Calculated properties

cubic HInO2 (P213), point defect Cd_In, 1 in every 8 substituted; hybrid DFT (HSE06); substitution energy E_sub 3.73 eV
triclinic intermetallic LaMnAl11 (P-1), point defect Zn_Al (next to 10 Al), 1 in every 22 substituted; DFT (PBEsol); substitution energy E_sub -0.16 eV